According to GGA-PBE, MnCoPd2 (Pmmm) has a density of states N(E) averaged over approximately E_F ± 0.2 eV of 0.838 states/eV per atom, an avg. Fermi velocity v_F of 3.041 10⁵ m/s, a degree of spin polarisation around E_F of -63.86 % and a largest local magnetic moment (spin contribution) of 3.729 Bohr magnetons.

At the PET-OMAD-S (machine-learned potential) level, ordered Zr0.5Ti0.5C (Pmmn) (remark: doubtful: it relaxed to a cell whose proportions differ from the given one's by over 8%) shows a bulk modulus of 220 GPa.

According to HSE, a two-dimensional (2D) nanosheet of CoBr2 has a computed energy gap of 3.23 eV.

At the MACE-MPA-0 (machine-learned potential) level, Sc8YInN10 (P-1) shows a lowest zone-centre optic mode frequency (negative when imaginary) of 135.8 cm-1.